Simulation summary

| crystal | symmetry | case | theory | remark | WF [eV] | experiment |
|---|---|---|---|---|---|---|
| tetragonal Sc₃HfCu₂ | P4mm | (110) slab, d_slab = 9.0 Å | r²SCAN | doubtful | 3.37 | - |
| tetragonal Fe₂ZnAl | I4̄m2 | (100) slab, d_slab = 3.6 Å | GGA-PBEsol | - | 3.69 | - |
| Hf₃Al₂ | - | film, in (100) orientation,, approximately 11 Å thick, with Sn on the outermost Al sites | BEEF-vdW | - | 4.13 | - |
| Ni2Zn2Ge | - | (10-10) film, about 14 Å thick (on the ordered crystal's own axes), with Pt for the outermost Ni | HSE | - | 4.65 | - |
| VMoNbS₆ | - | point defect v_S× (next to 1 Nb and 2 V) in a sheet, 27 atoms per supercell | GGA-PBEsol | - | 5.64 | - |
| tetragonal Sc₅Ru₄Au | P4/mmm | (110) slab, d_slab = 6.8 Å | r²SCAN | - | 4.13 | - |
| orthorhombic Mg₃Ag₃Zn₂ | Immm | (100) slab, d_slab = 8.3 Å | GGA-PBEsol | - | 3.74 | - |
| tetragonal ordered YTe₀.₅Se₀.₅ | P4mm | (110) slab, d_slab = 8.7 Å | HSE | - | 2.68 | - |
| tetragonal TaVGe | P4/nmm | (100) slab, d_slab = 3.6 Å | GGA-PBEsol | - | 4.29 | - |
| tetragonal CuGeP₂ | I4̄2d | (110) slab, d_slab = 7.5 Å | optB88-vdW | - | 5.14 | - |
| A15 Fe | Pm3̄n | (001) slab, d_slab = 11.6 Å | GGA-PBEsol | - | 4.11 | Fe (Im-3m): work function = 4.4 eV ((001) face, approximate value) |
| Hf4SbAsP2 | P-6m2 | (11-20) surface, 5.6 Å film | rev-vdW-DF2 | - | 4.34 | - |
| tetragonal TiPt₂Cu | P4/mmm | (110) slab, d_slab = 9.1 Å | TM | - | 4.81 | - |
| orthorhombic Nb₂WRuO₈ | Cmmm | (010) slab, d_slab = 6.9 Å | GGA-PBEsol | - | 5.15 | - |
| monoclinic Hf₄NbC₂N₃ | Cm | (010) slab, d_slab = 9.0 Å | r²SCAN+D3(BJ) | - | 2.51 | - |
| tetragonal RuCuAl₄ | P4/nbm | (100) slab, d_slab = 11.9 Å | v2-sregTM | - | 4.34 | - |
| SrPd₂Si₂ | - | film, in (100) orientation,, approximately 8 Å thick, with Zn on the outermost Pd sites | TM | - | 3.79 | - |
| tetragonal CaMnRuGe₂ | I4̄m2 | (100) slab, d_slab = 6.0 Å | r²SCAN | - | 4.03 | - |
| Eu2PBr | R-3m | (10-10) surface, 3.6 Å film | HSEsol | doubtful: this k-mesh is coarse for a metal | 3.59 | - |
| tetragonal ZrPd₃ | I4/mmm | (100) slab, d_slab = 7.9 Å | GGA-PBEsol | - | 4.31 | - |
| PtPdZn4 | C2/m | (100) surface, 12.2 Å film | GGA-PBEsol | - | 3.97 | - |
| monoclinic HfTaSe₂Te₂ | Cm | free-standing 2D crystal, 2-layer-thick film | rVV10 | doubtful | 4.57 | - |
| tetragonal CdSn₃Te₄ | P4/mmm | (110) slab, d_slab = 12.4 Å | r²SCAN | - | 4.25 | - |
| monoclinic Nb₂WS₅Se | Cm | free-standing 2D crystal, layer count 1 | HSE06+D3(BJ) | doubtful | 6.23 | - |
| monoclinic ordered Sn₀.₄Si₀.₂Ge₀.₄ | C2/m | (010) slab, d_slab = 3.8 Å | r²SCAN | - | 4.64 | - |
| tetragonal Pd₇CuAs₂ | I4/mmm | (100) slab, d_slab = 5.9 Å | GGA-PBEsol | - | 4.74 | - |
| rhombohedral Nb₇Rh₆ | R3̄m | (101̄1) slab, d_slab = 13.3 Å | GGA-PBEsol | - | 4.31 | - |
| tetragonal SrIr₂Si₂ | I4/mmm | (100) slab, d_slab = 4.1 Å | LDA | - | 4.26 | - |
| InSn₃ | - | film, in (0001) orientation,, approximately 11 Å thick, with Ga on the outermost In sites | HSE12s+SOC | - | 4.17 | - |
| rhombohedral YRhAl₄Ge₂ | R3̄m | (112̄0) slab, d_slab = 8.2 Å | GGA-PBEsol | - | 4.08 | - |
| orthorhombic W₇Ag | Cmmm | (010) slab, d_slab = 8.9 Å | GGA-PBEsol | - | 4.79 | - |
| Ca2AuGa | Amm2 | (010) surface, 8.2 Å film | TM | - | 3.12 | - |